crystal & space group & theory & remark & result \\
\hline
yttrium nitride Y$_{4}$N$_{3}$ & R$\bar{3}$m & DFT (PBEsol) & - & cell volume per atom 16.9 Å³ per atom \\
MgCdSSe & P4/mmm & vdW-DF3-opt1 & doubtful: it includes the strain energy of another functional's geometry & ΔH$_{f}$ -0.97 eV per atom \\